DFT results

With r²SCAN+rVV10, we obtain for an unsupported 12-cation-layer Hf0.5Zr0.5O2 (112) slab cleaved from the tetragonal P42/nmc phase (orientation given in the axes of a 3.6 × 3.6 × 5.2 Å cell, Hf planes alternating with Zr planes, both faces clean) (remark: not checked against measurements; it may have no barrier to the lower form; only metastable) an avg. bond length (cation layer no. 1 from the surface, top/bottom avg.) of 2.077 Å, an avg. bond length (cation layer no. 2 from the surface, top/bottom avg.) of 2.100 Å, an avg. bond length (cation layer no. 3 from the surface, top/bottom avg.) of 2.144 Å, an avg. bond length (cation layer no. 4 from the surface, top/bottom avg.) of 2.134 Å, an avg. bond length (cation layer no. 5 from the surface, top/bottom avg.) of 2.150 Å and an avg. bond length (cation layer no. 6 from the surface, top/bottom avg.) of 2.147 Å.
Calculations on an unsupported 6-cation-layer ZrO2 (001) slab cleaved from the tetragonal P42/nmc phase (indexed with a = 3.6 Å, b = 3.6 Å, c = 5.2 Å, clean slab biaxially strained by +1.5%) with r²SCAN+rVV10 (remark: not checked against measurements; it may have no barrier to the lower form; only metastable) yield an avg. bond length (cation layer no. 1 from the surface, top/bottom avg.) of 2.052 Å, an avg. bond length (cation layer no. 2 from the surface, top/bottom avg.) of 2.115 Å and an avg. bond length (cation layer no. 3 from the surface, top/bottom avg.) of 2.145 Å.
Calculations on a substrate-free HfO2 film 3 cation layers thick, cut parallel to the (010) plane of the monoclinic P21/c crystal (nothing adsorbed on either face) with r²SCAN+rVV10 (remark: not checked against measurements; it may have no barrier to the lower form; only metastable) yield an avg. bond length (cation layer no. 1 from the surface, top/bottom avg.) of 2.058 Å and an avg. bond length (cation layer no. 2 from the surface, top/bottom avg.) of 2.125 Å.